Simulation summary

We ran HISS on the (Sc_Ga + Vac_Ga) complex in hexagonal gallium mononitride (net spin 2 μB at charge +1 and 3 μB at charge 0) (remark: may be a broken-symmetry spin state; the spin is unsure; the pair isn't bound at some charges; such values missed their lab check) and found that its relaxation energy in charge state +1, from the equilibrium geometry of charge state 0 is 0.66 eV, its Huang–Rhys factor in charge state +1, starting from the geometry of charge state 0 is 15, its effective mode energy in charge state +1, one-dimensional +1/0 configuration coordinate is 38 meV, its relaxation energy in charge state 0, from the equilibrium geometry of charge state +1 is 0.61 eV, its Huang–Rhys factor in charge state 0, starting from the geometry of charge state +1 is 14 and its effective mode energy in charge state 0, one-dimensional +1/0 configuration coordinate is 39 meV. We ran r2SCAN+rVV10//rev-vdW-DF2 on CH₃N(CH₂)NH₂ on Co(0001) (remark: the same calculation in rev-vdW-DF2 missed its lab check) and found that its energy of formation from CH₄(g), NH₃(g) and H₂(g) is 2.74 eV. When HCl-modified hydroxylated α-cristobalite SiO₂(101), starting from 4.9 single silanols per nm² and adsorbing 4.9 HCl per nm² (1.63 nm² cell) is calculated with r2SCAN+rVV10, the q_Cl from Bader charge analysis, averaged over added Cl with 1 H in the first coordination shell is -0.43 e and the mean Cl-H bond length for added chlorine bonded to 1 H is 1.344 Å. We ran r2SCAN-D4/SMD//B3LYP-D4 with no outer waters on the aqueous conversion of [Cr(OH)2(H2O)3] (square pyramidal, quintet) to [Cr(OH)2(H2O)2] (square planar, quintet) (balanced by liquid water) (remark: not checked against measurements) and found that its standard-state Gibbs free energy change (25 °C) is -12.8 kJ/mol. We ran PBE0-D3(BJ) on r2SCAN+rVV10 geometries on the reaction Si-O + HF → Si-F + H-O of one molecule with one Si-O bond in SiO₂ (amorphous, Si:OH = 6:1, model formula Si₃₆O₇₅H₆) (at one 1.61 Å bond picked for a low transition state, with the attacked Si bonded to 4 O, and the leaving O to 2 Si at an angle of 130° to the bond) (remark: barely checked against measurements; the glass is a bond-switching model; probably about 0.2 eV too low, to judge by coupled cluster on molecules; the attacked bond doesn't fully break) and found that its saddle-point energy (isolated molecule + pristine glass taken as zero) is 0.60 eV and its barrier to reaction from the molecule's energetically most favourable state beside the bond is 1.02 eV. When Hf₀.₅Zr₀.₅O₂:Al,Y (P21/c monoclinic), Al on 3.12% and Y on 3.12% of cation sites, compensating vacancies on 1.56% of O sites (stress-free, one quasi-random Hf15Zr15AlYO63 cell) is calculated with DFT-LDA (remark: not checked against measurements), the energy relative to the polar o-phase (Pca2_1) is -42.3 meV per formula unit. When zinc diffusion via vacancies in ruthenium monoaluminide [#221] (on Al's site, paired with a vacancy of Al) is calculated with PBEsol on r2SCAN geometries (remark: not checked against measurements; a structure wasn't relaxed in its final electronic state; the vacancy wasn't relaxed in its final electronic state), the Eb(solute–vacancy), with Eb > 0 for attraction is 0.22 eV. When SOF₂⁺ formation from gas-phase SOF₃ (e⁻ + SOF₃ → SOF₂⁺ + F + 2e⁻) is calculated with ωB97M-V//ωB97X-D3(BJ) (remark: not checked against measurements), the 0 K thermochemical threshold energy is 13.10 eV. When dissociation of adsorbed Ru(cyclo[CH₂CHCHCHCHCH])(CO)₃ into Ru(CO)₃* and cyclo[CH₂CHCHCHCHCH]* on Ru(0001) is calculated with optB88-vdW//rev-vdW-DF2 (remark: this method puts whole depositions too far uphill), the reaction energy for separately adsorbed reactants and products is -1.04 eV. We ran transition-state theory on ωB97M-V//r2SCAN+rVV10 on the reaction O-H* + Ru(tmm)(CO)3 → O-Ru(CO)3(tmm·H)* (Ru(tmm)(CO)3 = tricarbonyl(trimethylenemethane)ruthenium) at a full inhibitor layer of bis(dimethylamino)dimethylsilane (bound by SiMe2(NMe2)2 + H* → SiC4H12N* + C2H7N; 1.7 per nm²) on a-HfO₂ with a surface OH coverage of 6.7 per nm² (1.19 nm² cell, gas at 10 Pa) (remark: not checked against measurements; one patch of a glass that a learned potential made; with estimated vibrations) and found that its log10 of the rate constant from the adsorbed state in s⁻¹ at 250 °C is -9.9. We ran PBEsol at r2SCAN's lattice on the (Ge_Si + Cᵢ) complex in diamond cubic elemental silicon [#227] (charge +1, Cs symmetry, local vibrational mode: the highest of 2) and found that its harmonic wavenumber for a supercell of 64 lattice sites with single-k-point sampling is 839 cm-1. We ran LC-ωPBE-D3(BJ)/SMD//B3LYP-D4 with no outer waters on [Ni(H₂O)₆]²⁺ + C₂H₂O₂S²⁻ = [Ni(C₂H₂O₂S)(H₂O)₄] + 2 H₂O (aqueous) (ligand, in any protonation state: thioglycolate) (remark: the same calculation in ωB97M-V/SMD missed its lab check; the method's mean absolute error on like measurements is 8.8 log units) and found that its log10 of the association constant at 25 °C is 25.6. When one Kr atom in fluorosilicate glass (SiOF) with 7% F (modelled as Si36F8O68) (at one cell's bottleneck, in a ring of 7 Si and 7 O atoms, centred 2.02 Å from the nearest atom of the undisturbed glass, closest contact Kr to O 2.79 Å) is calculated with r2SCAN+rVV10 (remark: not checked against measurements; the glass is a bond-switching model), the ETS − E_gas for permeation (TS: highest point of the easiest path through the glass, gas: free-gas reference state) is 1.23 eV, the Ea for diffusion (highest transition state on the easiest route through the glass vs. the most stable site) is 1.55 eV and the ZPE-corrected minus uncorrected permeation barrier is 0.02 eV. We ran LC-ωPBE-D3(BJ)/SMD//B3LYP-D4 on the reaction of H₃O⁺(aq) with the TiO₂ model cluster TiF₃-OTi(OH)₃ that hydrolyzes the Ti–O bond (3 further explicit waters, etchant at 1 mol/L, hydrolysis) (remark: this method missed its lab check; the change with temperature is unreliable; probably too high, as the hydronium must stay beside the bond; the metal has fewer neighbors than in many solids, so may react far more easily than its film; the metal may hold too few waters; ωB97M-V's barriers on metals are below measured ones; forms with a further bridge, which can be much lower, were left out) and found that its decadic logarithm of the Eyring–Polanyi rate per bond in s⁻¹ at 80 °C with etchant at 1 mol dm⁻³ is 4.2 and its decadic logarithm of the Eyring–Polanyi rate per bond in s⁻¹ at 160 °C with etchant at 1 mol dm⁻³ is 3.8. When the reaction CH3NH2* → CH2NH2* + H* on Al-terminated Al3Ti(110) is calculated with harmonic transition-state theory on r2SCAN+rVV10//rev-vdW-DF2 (remark: the same calculation in rev-vdW-DF2 missed its lab check on barriers), the log10(k1/s⁻¹), forward step, T = 200 °C is -4.4, the log10(k1/s⁻¹), forward step, T = 300 °C is -1.4, the log10(k1/s⁻¹), forward step, T = 400 °C is 0.6 and the log₁₀ of the surface reaction probability per collision from the gas phase at 300 °C is -8.5. We ran r2SCAN+rVV10 on bilayer HfSe₂ in antiparallel alignment as it slides from the AbC AcB to the AbC BaC configuration (under a vertical pressure of 8 GPa, sites lettered from the bottom, anions in capitals) (remark: not checked against measurements) and found that its in-plane lattice constant held at the single-layer value is 3.748 Å, its change in the electrostatic potential jump, upper minus lower vacuum is -152.7 mV, its switchable vertical polarization in 2D (half the absolute difference in areal dipole density between the two states) is 0.676 pC/m, its barrier height along the sliding path is 60.04 meV per unit cell, its activation energy per unit area for layer sliding is 4.934 meV/Å^2 and its interlayer shear strength is 1138 MPa. We ran RPBE//rev-vdW-DF2 on the SiH₃SiH₂SiH₂ adsorbate on a Ni/Si-terminated NiSi(010) slab (bulk axes b < a < c) (remark: the same calculation in rev-vdW-DF2 missed its lab check) and found that its formation energy relative to SiH₄(g) and H₂(g) is -0.41 eV. We ran ωB97M(2)//PBE0-D3(BJ) on the gas-phase reaction ZnCl(NH2) → Zn(NH2) + Cl and found that its ΔH_diss(298 K) of the bond is 448.2 kJ/mol. We ran r2SCAN+rVV10 on a 6-atom Ir cluster on monolayer MoS2 (lowest form found, unreacted with the surface) (remark: this method missed its lab check) and found that its average adatom–adatom binding energy per atom of the cluster, isolated-adatom reference (positive = attractive) is 1.64 eV, its detachment energy of one atom to an isolated adatom is 2.24 eV, its energy per atom relative to the bulk metal is 2.75 eV and its per-atom atomisation energy of the adsorbed cluster into gas-phase atoms, leaving the clean slab is 4.83 eV. When the ionizing electron–Cr(PF₃)₂ collision producing Cr(PF₃) + PF₃⁺ + 2e in the gas phase is calculated with ωB97M-V//ωB97X-D3(BJ) (remark: not checked against measurements), the 0 K thermochemical threshold energy is 11.71 eV. We ran ωB97M-V/SMD//B3LYP-D4 on Hf–O bond cleavage in Hf(OH)₃-OHf(OH)₃ (a cluster model of HfO₂) by HF₂⁻ in aqueous solution (3 further explicit waters, etchant at 1 mol/L, a path on which the metal first binds the new group) (remark: this method missed its lab check; includes the metal's uptake of water; the metal may hold too few waters; forms with a further bridge, which can be much lower, were left out) and found that its electronic energy of the third intermediate relative to the separated reactants (with the bond whole and a new group other than water on the metal) is -262.0 kJ/mol, its electronic energy of the fourth saddle point (Hf–O dissociation step) relative to the separated-reactant asymptote is -204.7 kJ/mol and its electronic energy of the exit-channel complex relative to the separated-reactant asymptote is -212.6 kJ/mol. We ran optB88-vdW//rev-vdW-DF2 on IrF₄ on Ir(111) (remark: the same calculation in rev-vdW-DF2 missed its lab check) and found that its binding energy to the surface (negative if bound) is -2.75 eV and its formation energy E_f with respect to solid iridium and gaseous HF and H₂ is 1.69 eV. We ran r2SCAN+rVV10 on the ligand transfer F* + AlCl(CH3)2 → Cl* + AlF(CH3)2, which hands Cl to a top Zn atom (originally bonded to 4 F and 1 O) on F-terminated wurtzite ZnO(101̄0) with 11.9 F/nm² (1.34 nm² cell) (remark: this method missed its lab check on barriers; a higher saddle may lie on the way; a lower path may exist; the surface is metastable, as it has a lower form) and found that its forward activation barrier starting from the adsorbed reactant is 0.31 eV, its relative energy of the transition state, with the separated reactants as zero is -1.73 eV, its barrier for the reverse step, starting from the adsorbed products is 0.88 eV and its Ea,overall (largest rise from any state to a later one, incl. desorption) is 1.82 eV. We ran r2SCAN meta-GGA on a Ga atom (bonded to 4 O; 3.46 Å from the defect) at an O vacancy holding two H (charge 0; as two H on metals; the missing O was bonded to 2 In and 1 Zn; nearest metals In at 2.0 Å, In at 2.1 Å, Zn at 2.2 Å, Ga at 2.9 Å and Zn at 3.3 Å) in InGaZnO₄ (amorphous, quench rate = 3 K/ps) (remark: not checked against measurements; a learned potential made the glass; with the core hole its sign may differ) and found that its initial-state Ga 1s core-level shift (CLS) from the mean Ga binding energy in the defect-free film is -0.24 eV and its initial-state ΔBE(Ga 1s) vs. the same atom without the defect is -0.01 eV. When a Ga atom (bonded to 4 O; 3.26 Å from the defect) at an O vacancy (charge +2; the missing O was bonded to 1 Ga and 2 Zn; nearest metals Ga at 1.9 Å, Zn at 2.9 Å, Ga at 2.9 Å, Zn at 3.0 Å and Zn at 3.1 Å) in amorphous Ga-Zn oxide (Ga:Zn = 2:1) is calculated with HSE06 on r2SCAN geometries (remark: such values missed their lab check; a learned potential made the glass; the sign means little, as η is near 1), the ⁷¹Ga C_Q is -18.4 MHz. When polar orthorhombic (Pca21) HfO₂ with Mg on 3.12% of the cation sites and compensating vacancies on 1.56% of the O sites ((111) film at +1% biaxial strain, one quasi-random Hf31MgO63 cell, uniform polarization reversal with the polar and spacer layers swapping roles) is calculated with DFT-LDA (remark: not checked against measurements), the reaction energy of polarization switching, E_final − E_initial, without dopant rearrangement is 17.1 meV per formula unit and the half of the polarisation reversal 2P_s along the c-axis is 51.5 μC cm⁻². We ran HSE06 on r2SCAN geometries on an O atom (bonded to 2 Ga and 1 Zn; 2.91 Å from the defect) at an O vacancy holding one H (charge -1; as H on metal; the missing O was bonded to 3 Ga; nearest metals Ga at 1.8 Å, Ga at 2.2 Å, Ga at 2.4 Å, Ga at 2.8 Å and Zn at 3.2 Å) in amorphous phase of In-Ga-Zn-O with 1:4:1 cation stoichiometry (remark: such values missed their lab check; a learned potential made the glass; it may ionize in a larger cell; metals trap two of the electrons, and in HSE06 such forms are almost never as stable as charge +1) and found that its ¹⁷O quadrupolar coupling constant C_Q is 4.49 MHz. We ran r2SCAN+rVV10//rev-vdW-DF2 on C(ads) on CoSi₂(110), Co/Si-terminated (remark: the same calculation in rev-vdW-DF2 missed its lab check) and found that its formation energy relative to CH₄(g) and H₂(g) is 2.24 eV. We ran harmonic transition-state theory on RPBE//rev-vdW-DF2 on the CH₂NH* → CHNH* + H* step on the Si-terminated PtSi(011) slab (axes b < a < c) and found that its log10(k1/s⁻¹), forward step, T = 200 °C is 0.2, its log10(k1/s⁻¹), forward step, T = 300 °C is 2.3, its log10(k1/s⁻¹), forward step, T = 400 °C is 3.9, its base-10 logarithm of the per-site reverse rate constant in s⁻¹ at 300 °C and unit coverages is 6.0 and its log₁₀ of the surface reaction probability per collision from the gas phase at 300 °C is -2.6. When TiO₂(110) (rutile, initially clean) + 5.2 HF(ads) per nm² (1.15 nm² cell) is calculated with r2SCAN+rVV10 (remark: a rebuilt layer, which a real surface needn't reach; from a provisional projection; sensitive to the slab's thickness), the mean ICOHP for H-O pairs where the added H binds to 1 O is -9.17 eV and the mean hydrogen–oxygen bond order (ICOBI) for added hydrogen bound to 1 O is 0.76. We ran r2SCAN+rVV10//rev-vdW-DF2 on cyclo[C(CHCH₃)CHCHCHCHCH]* + * → cyclo[C(CHCH₂)CHCHCHCHCH]* + H* over Mo(110) (remark: not checked against measurements) and found that its reaction energy for separately adsorbed reactants and products is -0.75 eV. When Ta₃S₂ [#39] (r2SCAN structure, axes c < a < b) is calculated with r2SCAN + SOC + Boltzmann transport with a constant mean free path (remark: not checked against measurements; its Fermi surface is small, so slight doping could change this greatly), the [ρ(B) − ρ(0)]/ρ(0) (orbital, B ⊥ J, mean of three axes, Bλ = 100 T nm) is 7.3 %, the [ρ(B) − ρ(0)]/ρ(0) (orbital, B ⊥ J, mean of three axes, Bλ = 1000 T nm) is 160 %, the longitudinal orbital MR (three-axis average, field × mean free path = 100 T nm) is 2.7 % and the longitudinal orbital MR (three-axis average, field × mean free path = 1000 T nm) is 27 %.